{"formula": "Mg₅ZnO₆", "sg": "No. 115", "xc": "DD-r2SCANH", "calculated band gap [eV]": 5.90}